Q: What does HSE06-D3(BJ)//r2SCAN+rVV10 give for the reaction O-SiHMe(OEt)* + O3 → O-SiH(OEt)(OOOMe)* (oxidant's insertion; following O-H* + SiHMe(OEt)2 → O-SiHMe(OEt)* + EtOH; the grafted Si is bonded to one O of the surface) on hydroxylated α-cristobalite SiO2(101) with 4.9 single silanols per nm² (1.63 nm² cell) (remark: not checked against measurements; a lower path may exist; one determinant describes ozone poorly)?
A: The energy barrier measured from the adsorbed state is 1.06 eV, the transition-state energy relative to the separated reactants is 0.88 eV, the energy barrier of the reverse step is 3.71 eV and the overall energy barrier (largest rise from any state to a later one) is 1.06 eV.